Simulation summary

Formula; Symmetry; System; Theory; Remark; Result
(110)-oriented LaSi2P6 surface; Cmc21, #36; top layer P, then 2 P, from the bulk band edges; HSE06; -; electron affinity 3.8 eV
Sc3InS6; R3, #146; antisite sulfur on the indium sublattice (S_{In}); r2SCAN with HSE06 band edges; -; "zero-phonon line (ZPL) for electron capture at q = 0 1.43 eV; reorganization energy for electron capture by the q = 0 defect 0.65 eV; average vibrational quantum for electron capture by a centre of charge 0 23 meV; lower-bound Huang-Rhys factor for capture of an electron by the defect with charge 0 28.8; classical electron capture barrier for charge state 0 0.23 eV; luminescence band maximum for radiative capture of an electron by the defect with charge 0 0.78 eV"
LiNbO2; P63/mmc; (10-11) surface, ending in half a plane of Li over Nb; r²SCAN; -; surface energy 1.9 J/m2
ordered Sc0.125Ga0.875N; Cm, #8; gallium self-interstitial (Ga_{i}); r2SCAN with HSE06 band edges; further charges may be stable; "zero-phonon energy for hole capture at a centre of charge +1 2.20 eV; lattice reorganization energy λ (h⁺ capture, initial q = +1) 0.92 eV; average phonon energy for hole capture in charge state +1 49 meV; lower limit on the Huang–Rhys factor for hole capture by a center of charge +1 18.9; crossing-point barrier for nonradiative multiphonon hole capture by the center in charge state +1 0.45 eV; vertical emission energy for radiative hole capture by the +1 state 1.28 eV"
Mn3Br7Cl; P3m1, #156; -; r2SCAN+U+rVV10; -; "vacuum level difference between the two sides of the monolayer 0.04 eV; monolayer total magnetic moment 13 μB per formula unit; out-of-plane distance between a layer's outermost nuclei 3.11 angstrom; strain ε of the layer when freed from the bulk 0.0 %; interlayer d-spacing of the bulk 6.10 angstrom; minimum interatomic separation between neighbouring layers 3.72 angstrom"
(11-20)-oriented ordered CdTe0.2Se0.8 surface; P3m1, #156; top layer Cd5TeSe4, then Cd5TeSe4, from the bulk band edges; r2SCAN+rVV10; -; electron affinity 4.9 eV
Ag2CdSiTe2Se2; C2, #5; nitrogen-for-selenium substitution (N_{Se}); r2SCAN+rVV10 with HSE06 band edges; -; "no. of unpaired e⁻ (charge 0) 1; no. of unpaired e⁻ (charge -1) 0.00"
Fe2TiSi; Fm-3m, #225; boron-for-silicon substitution (B_{Si}), in the growth that favours it most; r2SCAN with HSE06 band edges; -; defect formation enthalpy with the Fermi energy at midgap 2.11 eV
monoclinic HfO2; P21/c, #14; barium-for-hafnium substitution (Ba_{Hf}); HSE06; the host may rearrange around Ba_Hf(0); "metastable E(0/-) - E_VBM 1.62 eV; metastable E_CBM - E(0/-) 4.06 eV"
rhombohedral LaAlO3; R-3c; Si on Al's site next to a vacancy of Al; HSE06; the host may rearrange around Si_Al–v_Al(+1); magnetic moment (q = +1) 1 Bohr magnetons
minrecordite (CaZn(CO3)2); -; (10-14) slab, top layer O, then O and C; r²SCAN; -; "occupied surface-state energy relative to the VBM 0.30 eV; mean of the two principal surface stresses (tension positive) 1.4 N/m"
In7Se10; R32; (11-20) surface, ending in 2 Se over 2 In, from the bulk band edges; HSE06; -; electron affinity 4.7 eV
Zn5SeS4; I-4m2; (001) surface, ending in half a plane of Zn over S, Zn, S, Zn, S, Zn and Se, from the bulk band edges; r²SCAN; -; E_vac − E_VBM 5.7 eV
C15 HfCo2; Fd-3m; (100) surface, ending in half a plane of Hf over 2 Co; r²SCAN; -; mean of the two principal surface stresses (tension positive) 1.3 N/m
ZnS; -; Al migration by the vacancy mechanism, zinc-blende, on Zn's site, paired with a vacancy of Zn, charge -1; r²SCAN; this method missed its lab check; migration energy barrier for 3D percolation 1.51 eV
(001)-oriented ordered CdSn0.5Si0.5P2 surface; I-4, #82; top layer a half-occupied layer of P, then CdSi, from the bulk band edges; r²SCAN; -; electron affinity 4.2 eV
AgCd2InSe4; I-42m, #121; yttrium-for-cadmium substitution (Y_{Cd}); HSE06; -; "E(+/0) - E_VBM 1.18 eV; E_CBM - E(+/0) 0.01 eV"
(100)-oriented Fe4AlSi3 surface; P4/mmm, #123; top layer Fe2AlSi, then Fe2Si2 and, on the other side, top layer Fe2Si2, then Fe2AlSi; r²SCAN; -; "mean specific surface energy 2.42 J/m2; average isotropic surface stress (positive = tensile) 3.7 N/m"
SrCo2Al9; P6/mmm, #191; dilute Sn solute; r²SCAN; "it replaces Al; with a chemical potential of -0.35 eV for the replaced atom"; solution energy relative to the elemental solute 0.02 eV
(101)-oriented Ca7NbSi2N9 surface; P21/m, #11; top layer N, then Ca; r²SCAN; -; surface energy 1.0 J/m2
(001)-oriented CaFeOSe surface; Pnma, #62; top layer Ca, then Se; r²SCAN; -; sphere-integrated magnetic moment of the topmost iron atoms 3.05 Bohr magnetons
(301)-oriented ScGe2TaO8 surface; I-4m2, #119; top layer Ge, then TaO3 and, on the other side, top layer Ge, then 2 O; r²SCAN; -; "mean specific surface energy 1.27 J/m2; average isotropic surface stress (positive = tensile) 0.5 N/m"
zircon-type HfSiO4; -; chlorine hopping between interstitial positions, +1 charge state; HSE06; "The lowest form's or the saddle's largest moves, in the smaller cell and then in HSE06, add up to over 0.8 Å, so HSE06's value is less sure; this method missed its lab check"; migration energy Em parallel to [0 0 1] 0.22 eV
La10Si8O3; P6/mmm, #191; oxygen vacancy hopping, path: the easiest; r2SCAN on a learned potential's paths; -; diffusion barrier 2.21 eV
BaSb2B2O7; R32; Si on B's site, in the growth that favours it most; r2SCAN with HSE06 band edges; -; defect formation energy ΔHD,q (q = +1, EF = EV) -1.59 eV
Al6C3N2; R-3m, #166; antisite nitrogen on the aluminum sublattice (N_{Al}), site 6c at 0 0 0.19; r2SCAN with HSE06 band edges; further charges may be stable; no. of unpaired e⁻ (charge +1) 1
K2LiGaF6; Fm-3m, #225; magnesium-for-lithium substitution (Mg_{Li}), in the growth that favours it most; r2SCAN with HSE06 band edges; -; defect formation enthalpy with the Fermi energy at midgap -1.02 eV
(111)-oriented DyCu4Au surface; F-43m, #216; top layer Au, then Cu; r²SCAN; -; work function 4.5 eV
orthorhombic InVO4; -; indium self-interstitial (In_{i}); r2SCAN with HSE06 band edges; -; "E(3+/2+) - E_VBM 2.46 eV; E_CBM - E(3+/2+) 2.25 eV; E(2+/+) - E_VBM 3.56 eV; E_CBM - E(2+/+) 1.15 eV; E(+/-) - E_VBM 3.88 eV; E_CBM - E(+/-) 0.83 eV"
Ta2PtTe6; C2/m; -; r2SCAN+rVV10; -; "out-of-plane distance between a layer's outermost nuclei 4.21 angstrom; interlayer d-spacing of the bulk 6.76 angstrom; minimum interatomic separation between neighbouring layers 3.79 angstrom"
AgZnGaS3; Cm, #8; hydrogen interstitial defect (H_{i}), in the growth that favours it most; r2SCAN with HSE06 band edges; -; defect formation enthalpy with the Fermi energy at midgap 1.35 eV
(111)-oriented inverse Heusler Fe2CoSi surface; -; top layer a half-occupied layer of Fe, then Si; r²SCAN; -; work function 4.2 eV